Computed values

| Formula | Symmetry | Case | Theory | E_vac − E_CBM [eV] |
|---|---|---|---|---|
| AsP | C2 | 2D form, 1 layer thick | PBE+D3 | 3.80 |